Computed values

With HISS, we obtain for orthorhombic CuAg₂Li₃ (No. 38) (remark: doubtful: the cell and its end members may not have kept one structure) an energy of mixing ΔE_mix (reference states: Ag₅Cu and Li₅Cu, both in space group Amm2) of -122.6 meV atom⁻¹.